Simulation summary

aqueous [Ce(C2HO4)(H2O)8]³⁺, capped square antiprismatic, singlet, ligand bound by 1 carboxyl O, protonated at carboxyl O; ligand, in any protonation state: oxalate
functional: B3LYP-D4/C-PCM with 12 explicit outer waters
mean bond length from Ce to the ligand's carboxyl O: 2.264 Å
mean bond length from Ce to water: 2.482 Å
number of hydrogen bonds donated to the outer waters: 14
number of hydrogen bonds accepted from the outer waters: 4